Al2 As4 Be1 Si1 (No. 121)
functional: r²SCAN
remark: doubtful
mean electron mass: 0.33 m_e

vacancy-ordered double perovskite Rb2TeBr6 (Fm-3m)
functional: PBEsol+SOC
mean electron mass: 0.42 m_e

Li2InGaSe4 (I-42m)
functional: rMS-RPBEl
mean electron mass: 0.19 m_e

BeInAlSe4 (I-4)
functional: mBJ
mean electron mass: 0.25 m_e

K2 S3 Se1 Sn1 Th1 (No. 6)
functional: r²SCAN
mean electron mass: 0.86 m_e

CaZn3O4 (R3m)
functional: LDA
mean electron mass: 0.21 m_e

In4 S4 Se1 Te1 (No. 44)
functional: LDA
mean electron mass: 0.22 m_e

Sr3Ti2ZrO9 (P-3m1)
functional: PBEsol
mean electron mass: 0.58 m_e

Cu1 S3 Sn1 Y1 (No. 40)
functional: PBEsol
mean electron mass: 0.82 m_e

Cd1 Hg3 Mg1 S5 (No. 160)
functional: TASK
mean electron mass: 0.14 m_e

Al1 Na1 Po1 Te1 (No. 46)
functional: SCAN+rVV10
mean electron mass: 0.27 m_e

Ge1 Li2 Pb1 Te4 (No. 121)
functional: r²SCAN
mean electron mass: 0.94 m_e